Simulation summary

compound	space group	theory	hole mass (in the ab plane) [m_e]	hole mass (along c) [m_e]
MnCd<sub>4</sub>Se<sub>5</sub>	I-4, no. 82	r2SCAN+rVV10	1.5	1.0